Simulation summary

Formula; Symmetry; Functional; Remark; Result
Na2ThBrCl5; No. 8; r²SCAN+D3(BJ); -; "mean distance from Br to its 3 nearest neighbours 2.905 Å; mean distance from Cl to its 3 nearest neighbours 2.770 Å"
Lu2BrClI4; Pm; r²SCAN+D3(BJ); -; "mean distance from Br to its 3 nearest neighbours 2.886 Å; mean distance from Cl to its 3 nearest neighbours 2.790 Å"
Y2O2IBr; No. 12; r²SCAN+D3(BJ); -; "mean distance from Br to its 3 nearest neighbours 2.915 Å; mean distance from I to its 3 nearest neighbours 3.138 Å"
Y4O4IBr3; No. 8; r²SCAN+D3(BJ); -; "mean distance from Br to its 3 nearest neighbours 2.925 Å; mean distance from I to its 3 nearest neighbours 3.123 Å"
Sr4Br7Cl; No. 6; DFT-HSE06; -; "mean distance from Br to its 3 nearest neighbours 3.128 Å; mean distance from Cl to its 3 nearest neighbours 2.946 Å"
Pb4Te2Br3Cl; Cm; r²SCAN+rVV10; -; "mean distance from Br to its 3 nearest neighbours 3.048 Å; mean distance from Cl to its 3 nearest neighbours 2.927 Å"
Li2ReBr4Cl2; No. 2; r²SCAN+rVV10; not the ground state; mean distance from Br to its 3 nearest neighbours 2.632 Å
V4Se4BrCl3; No. 8; rVV10; -; "mean distance from Br to its 3 nearest neighbours 2.680 Å; mean distance from Cl to its 3 nearest neighbours 2.558 Å"
KNaTeBr2Cl4; C2; DFT-r2SCAN; -; "mean distance from Br to its 3 nearest neighbours 3.022 Å; mean distance from Cl to its 3 nearest neighbours 2.827 Å"
BaCa2I4Br2; No. 5; DFT-r2SCAN; -; "mean distance from Br to its 3 nearest neighbours 3.017 Å; mean distance from I to its 3 nearest neighbours 3.250 Å"
RbLi2InBr4Cl2; No. 2; DFT-r2SCAN; -; mean distance from Br to its 3 nearest neighbours 2.745 Å